At the HSE level, an O vacancy with added H near the interface of Al2O3 on Al0.25Ga0.75N(0001) (0.8 Å into the amorphous Al2O3 from interface 1, the Ga face, (0001), of Al0.25Ga0.75N against Al2O3) (remark: one site in one model; a nearby site is lower; a lower state of another sort isn't counted; a lower structure may be missing; the passivant doesn't stay bonded at the defect; not checked against measurements) shows a H dissociation energy to an interstitial site 4.8 Å into a-Al2O3, EF at the Al0.25Ga0.75N VBM (positive if bound) of -1.10 eV.